Computed values

We ran r²SCAN on zinc-blende MgSe ((111) in-plane biaxial strain of -1.2%) and found that its E$_{strain}$ is 2.321 meV atom⁻¹ and its mean in-plane normal stress in the tension-positive convention is -1.148 GPa.
When ordered Cs$_{0.5}$Rb$_{1.5}$KAs in #156 (uniaxial strain ε = +1% along [0001]) is calculated with r²SCAN, the E$_{strain}$ is 0.282 meV atom⁻¹ and the uniaxial stress σ (positive in tension) is 0.211 GPa.
When CuGa2AsS2 in I-4m2, tetragonal (+2% uniaxial strain along [100], other dimensions held) is calculated with GGA-PBEsol, the E$_{strain}$ is 3.254 meV atom⁻¹ and the uniaxial stress σ (positive in tension) is 2.648 GPa.
When rock-salt OSr ((001) in-plane biaxial strain of -0.8%) is calculated with r²SCAN+D3(BJ)-ATM, the E$_{strain}$ is 1.502 meV atom⁻¹ and the mean in-plane normal stress in the tension-positive convention is -1.805 GPa.
We ran HSE06+D3(BJ) on 1T-S$_{2}$Ti (uniaxial strain ε = -2% along [11$\bar{2}$0]) and found that its E$_{strain}$ is 3.897 meV atom⁻¹ and its uniaxial stress σ (positive in tension) is -3.483 GPa.
When BeCd2Te3 in P3m1 (+1.2% biaxial strain in the (0001) plane) is calculated with r²SCAN, the E$_{strain}$ is 2.064 meV atom⁻¹ and the mean in-plane normal stress in the tension-positive convention is 0.874 GPa.
When Be$_{2}$C$_{3}$ in #58 (uniaxial strain ε = +2.4% along [010]) is calculated with GGA-PBEsol, the E$_{strain}$ is 2.952 meV atom⁻¹ and the uniaxial stress σ (positive in tension) is 4.815 GPa.
When A15 GeNb$_{3}$ (uniaxial strain ε = -1.5% along [110]) is calculated with r²SCAN (remark: doubtful), the E$_{strain}$ is -1.054 meV atom⁻¹.
When ordered Ga$_{0.5}$Al$_{0.5}$N in #160 ((0001) in-plane biaxial strain of +2%) is calculated with r²SCAN, the E$_{strain}$ is 12.66 meV atom⁻¹ and the mean in-plane normal stress in the tension-positive convention is 9.176 GPa.
When FrLi3S2 in P-3m1 (-1% biaxial strain in the (10-10) plane) is calculated with r²SCAN+D4+SOC, the E$_{strain}$ is 0.245 meV atom⁻¹ and the mean in-plane normal stress in the tension-positive convention is -0.122 GPa.
We ran PET-OMat-S (machine-learned potential) on Co$_{2}$SnZn in #225 ((110) in-plane biaxial strain of +1.6%) and found that its E$_{strain}$ is 5.071 meV atom⁻¹ and its mean in-plane normal stress in the tension-positive convention is 3.603 GPa.
When As$_{2}$Sn$_{2}$Te$_{5}$ in #164 ((0001) in-plane biaxial strain of -2%) is calculated with LDA, the E$_{strain}$ is 6.244 meV atom⁻¹ and the mean in-plane normal stress in the tension-positive convention is -1.778 GPa.
We ran GGA-PBEsol on anatase TiO2 in I41/amd (+3% shear strain between [001] and [100]) and found that its E$_{strain}$ is 1.477 meV atom⁻¹ and its τ$_{shear}$ is 1.408 GPa.
We ran MACE-MPA-0 (machine-learned potential) on Pb2CdSnSe4 in R3m (+1.6% uniaxial strain along [0001]) and found that its E$_{strain}$ is 0.897 meV atom⁻¹ and its uniaxial stress σ (positive in tension) is 0.654 GPa.
We ran PET-MAD-S 1.6+D3(BJ) (machine-learned potential) on RaSrBr4 in R-3m (+3% biaxial strain in the (0001) plane) and found that its E$_{strain}$ is 5.323 meV atom⁻¹ and its mean in-plane normal stress in the tension-positive convention is 0.801 GPa.
We ran r²SCAN+rVV10 on Cd$_{2}$CuInSe$_{4}$ in #8 ((010) in-plane biaxial strain of -1%) and found that its E$_{strain}$ is 1.273 meV atom⁻¹ and its mean in-plane normal stress in the tension-positive convention is -0.773 GPa.
We ran GGA-PBEsol on ordered BeHgS$_{0.5}$Te$_{1.5}$ in #25 ((001) in-plane biaxial strain of -3%) and found that its E$_{strain}$ is 10.43 meV atom⁻¹ and its mean in-plane normal stress in the tension-positive convention is -2.263 GPa.
When orthorhombic tridymite (O$_{2}$Si) in #20 (uniaxial strain ε = -3% along [001]) is calculated with LDA, the E$_{strain}$ is 2.658 meV atom⁻¹ and the uniaxial stress σ (positive in tension) is -1.616 GPa.
When MgPb2SnS4 in P2/m (+2.4% uniaxial strain along [100]) is calculated with r²SCAN, the E$_{strain}$ is 2.702 meV atom⁻¹ and the uniaxial stress σ (positive in tension) is 1.571 GPa.
We ran MACE-MPA-0 (machine-learned potential) on ordered Ba$_{0.8}$Sr$_{0.2}$O in #87 (shear strain of +2.25% between the [110] and [001] directions) and found that its E$_{strain}$ is 1.162 meV atom⁻¹ and its τ$_{shear}$ is 0.788 GPa.
When Cd3ZnTe4 in Amm2 (-3% uniaxial strain along [100]) is calculated with bond-order (force field), the E$_{strain}$ is 4.143 meV atom⁻¹ and the uniaxial stress σ (positive in tension) is -1.289 GPa.
We ran GGA-PBEsol on La$_{6}$MoO$_{12}$ in #148 ((10$\bar{1}$0) in-plane biaxial strain of +1.5%) and found that its E$_{strain}$ is 4.293 meV atom⁻¹ and its mean in-plane normal stress in the tension-positive convention is 2.864 GPa.
When cristobalite-type AlO$_{4}$P in #82 ((001) in-plane biaxial strain of -3%) is calculated with PET-OMat-S (machine-learned potential), the E$_{strain}$ is 3.353 meV atom⁻¹ and the mean in-plane normal stress in the tension-positive convention is -1.050 GPa.
We ran r²SCAN+D3(BJ)-ATM on BrF$_{6}$Rb in #166 (under biaxial strain of +3% in the (10$\bar{1}$0) plane, other dimensions fixed) and found that its E$_{strain}$ is 3.772 meV atom⁻¹ and its mean in-plane normal stress in the tension-positive convention is 1.114 GPa.
When BrCl$_{2}$HRb$_{4}$ in #10 (under uniaxial strain of +1% in the [100] direction, other dimensions fixed) is calculated with GGA-PBEsol, the E$_{strain}$ is 0.254 meV atom⁻¹ and the uniaxial stress σ (positive in tension) is 0.231 GPa.
When Cu$_{2}$Sc$_{3}$Zr in #123 ((001) in-plane biaxial strain of +2.4%) is calculated with HSE (remark: doubtful), the E$_{strain}$ is 10.31 meV atom⁻¹.
We ran BLYP on AlBN$_{2}$ in #156 (shear strain of +4.5% between the [11$\bar{2}$0] and [1$\bar{1}$00] directions) and found that its E$_{strain}$ is 5.027 meV atom⁻¹ and its τ$_{shear}$ is 3.820 GPa.
When GeS2 in I-42d (+3% biaxial strain in the (001) plane) is calculated with PET-OMat-S (machine-learned potential), the E$_{strain}$ is 2.063 meV atom⁻¹ and the mean in-plane normal stress in the tension-positive convention is 0.436 GPa.
We ran PET-OMAD-S (machine-learned potential) on Ba$_{2}$FInO$_{3}$ in #129 ((001) in-plane biaxial strain of +1%) and found that its E$_{strain}$ is 1.522 meV atom⁻¹ and its mean in-plane normal stress in the tension-positive convention is 1.387 GPa.
We ran PET-OMAD-S (machine-learned potential) on PdSbSr in #187 (under uniaxial strain of +3% in the [1$\bar{1}$00] direction, other dimensions fixed) and found that its E$_{strain}$ is 7.823 meV atom⁻¹ and its uniaxial stress σ (positive in tension) is 3.080 GPa.
We ran GGA-PBEsol on Ruddlesden-Popper O$_{4}$Sr$_{2}$Ti in #139 (shear strain of +2.4% between the [110] and [001] directions) and found that its E$_{strain}$ is 1.696 meV atom⁻¹ and its τ$_{shear}$ is 1.694 GPa.
When HfZrO4 in Pmmn (+1.5% shear strain between [010] and [100]) is calculated with PET-MAD-S 1.6+D3(BJ) (machine-learned potential), the E$_{strain}$ is 1.419 meV atom⁻¹ and the τ$_{shear}$ is 2.692 GPa.